Simulation summary

Calculations on intermetallic Li₂Mg₂Ga₅Al [P4/mmm] (wavelength: 300, thickness: 10) with PBEsol, from the optical spectrum yield a conduction-electron plasma energy of 8.19 eV.
Calculations on Cs₂OsO₄F₂ [Cm] (temperature: 300) with Boltzmann equation in PET-MAD, on a structure that the potential relaxed and DFT didn't yield a direction-averaged lattice thermal conductivity at 300 K from the phonon BTE with a machine-learning interatomic potential of 0.76 W/m·K, a lattice thermal conductivity along the most conductive direction at 300 K from the Boltzmann transport equation with a machine-learned potential of 0.92 W/m·K, a LTC in the most thermally resistive direction at 300 K from the phonon Boltzmann equation with MLIP force constants of 0.63 W/m·K, a lattice thermal conductivity anisotropy ratio κ_max/κ_min at 300 K (BTE, machine-learned potential) of 1.45, a κL,avg (300 K, isotopically pure, BTE, MLIP) of 0.76 W/m·K and an average fractional linewidth Γ/ω at T = 300 K from the phonon BTE with an ML potential of 5.8 %.
With r2SCAN meta-GGA, we obtain for yttrium cobalt silicide (Y₃Co₃Si₇) [Amm2] a transport spin polarization (negative if minority spins dominate) of 0.0 %, a smallest principal value of the plasma frequency tensor of 2.05 eV, a maximum directional plasma frequency ωp,max of 4.05 eV, a product of bulk resistivity and electron mean free path of 18.0 10⁻¹⁶ Ω m², a ρλ figure of merit along the optimum axis of 13.2 10⁻¹⁶ Ω m² and a ρ × λ (worst-case axis) of 43.9 10⁻¹⁶ Ω m².
Calculations on vanadium chromium silicide (VCrSi₄) [Cmmm] with r2SCAN meta-GGA yield a mean atomic volume of 12.1 Å^3/atom.
Calculations on In2Sn3Te4 [P-3m1] with r2SCAN meta-GGA yield a ρ of 6.30 g/cm^3, an energy relative to competing phases of 59 meV/atom, a cohesion energy of 2.90 eV atom⁻¹ and a Fermi-level density of states of 0.04 per eV per atom.
Calculations on BeGe₂F₆ [C2] with r²SCAN+rVV10 yield a frequency of the lowest-lying optical mode of 69 1/cm, a highest optical phonon frequency for q → 0 including the nonanalytic term of 891 1/cm and a summed width of the hyperbolic frequency windows of 377 1/cm.
Calculations on Li2PdF [R-3m] with phonons alone in r²SCAN, at 300 K yield a r2SCAN electron mean free path at 300 K of 37.1 nm.
With HSE06 hybrid DFT, we obtain for Ag5(PO4)Te [P4/nmm] a mean atomic volume of 16.9 Å^3/atom.
Calculations on intermetallic SrPtIn [Pnma] with r2SCAN meta-GGA yield a net magnetic moment μ of 0.00 Bohr magnetons per atom.
With r²SCAN+rVV10, we obtain for NbO2F [Cc] a mean atomic volume of 13.7 Å^3/atom.
Calculations on strontium cadmium tin oxide (SrCdSn₂O₆) [R3] with HSE06 hybrid DFT yield a mean atomic volume of 12.8 Å^3/atom.
With HSE06 hybrid DFT, we obtain for cesium palladium carbide (Cs₂PdC₂) [P-3m1] a theoretical minimum direct band gap of 2.61 eV.
With DFT (PBE), we obtain for KZrS2 [P63/mmc] a smallest principal value of the plasma frequency tensor of 0.89 eV, a maximum directional plasma frequency ωp,max of 2.08 eV, a square root of the Fermi-surface average of v_F² of 2.24 10⁵ m/s, a product of bulk resistivity and electron mean free path of 38.9 10⁻¹⁶ Ω m², a ρλ figure of merit along the optimum axis of 30.0 10⁻¹⁶ Ω m² and a ρ × λ (worst-case axis) of 95.9 10⁻¹⁶ Ω m².
With DFT (PBEsol), we obtain for BeAlB [F-43m] (wavelength: 250, thickness: 10) (remark: only rough, in a semimetal) a median-to-maximum ratio of the plasma frequencies along the three principal axes of 1.
Calculations on intermetallic ScNbCo₂Bi₂ [I-42d] with r²SCAN+rVV10 yield a mean atomic volume of 18.7 Å^3/atom.
Calculations on MoTc3Al2B4 [Amm2] with r2SCAN meta-GGA yield a ΔHf of -0.51 eV atom⁻¹.
With r2SCAN meta-GGA, we obtain for NaIOF₂ [Cmc2₁] a net magnetic moment μ of 0.00 Bohr magnetons per atom.
Calculations on Zr5Ti9S28 [P2/m] with r²SCAN, of the electrons alone, at long wavelengths yield an optical index n of 3.479 and an optical anisotropy Δn of 1.262.
With rev-vdW-DF2, we obtain for cesium bismuth fluoride (CsBiF₄) [Cmc2₁] a net magnetic moment μ of 0.00 Bohr magnetons per atom.
With at 0 K, r²SCAN+rVV10, we obtain for calcium lead titanium oxide (CaPbTi₂O₆) [R3] a largest clamped electro-optic coefficient of 29.06 pm/V, a clamped n³r along the optimal direction of 404.7 pm/V and a maximum clamped n³r/ε (ε along the applied field) of 8.35 pm/V.
With HSE06+D3, we obtain for BrCl [Cmcm] a mean atomic volume of 29.1 Å^3/atom.
Calculations on LiLa₃Sb₂Te₂ [P4/mmm] with a learned potential, at 300 K with vibrations, on a structure that the potential relaxed and DFT didn't yield a finite-temperature volume V at 300 K (MLIP, vibrations included) of 33.35 Å^3/atom.
With HSE06 hybrid DFT, we obtain for TlSbTe₂ [R-3m] a theoretical minimum direct band gap of 0.33 eV.
Calculations on Nowotny–Juza LiZnN with r2SCAN meta-GGA yield a ρ of 4.98 g/cm^3, an energy relative to competing phases of -96 meV/atom and a cohesion energy of 3.00 eV atom⁻¹. As measured, it has a density of 4.61 g/cm³ (antifluorite type).